r²SCAN run on Y3Sc2Ga2N7 (space group R-3m) finished: ρ_calc = 5.790 g/cc, mean nearest-neighbour distance = 2.285 Å, unit cell dimension a = 3.278 Å, c lattice constant = 54.93 Å, average Ga-site bond length (6 nearest neighbors) = 2.221 Å
HSE run on Ac1 Lu1 Na2 Te4 (space group P2/m, #10) (remark: without LO-TO splitting) finished: highest optical phonon frequency at Γ = 154 cm⁻¹
HSE run on Cu1 Mg1 Zn2 (space group I4/mmm, #139) (remark: without LO-TO splitting) finished: highest optical phonon frequency at Γ = 284 cm⁻¹
r2SCAN+D3(BJ) run on Cl2 O1 S1 (space group P21/m, #11), under an applied pressure of 2 GPa finished: unit cell dimension a = 4.036 Å, length of lattice vector b = 9.894 Å, c lattice constant = 4.207 Å, ρ_calc = 2.360 g/cc, mean nearest-neighbour distance = 1.773 Å, minimum first-shell distance around Cl = 2.106 Å